{"compound": "Al3IrRh2", "space_group": "No. 123", "method": "vdW-DF3-opt1", "density of states within about 0.2 eV of the Fermi energy [states/eV per atom]": 0.297}
{"compound": "W2MoTa", "space_group": "No. 225", "method": "mBEEF", "average volume per atom [Å3/atom]": 16}